First-principles data

crystal, space group, functional, calculated band gap [eV]
orthorhombic SrO2, Pna21, MN12-SX, 5.8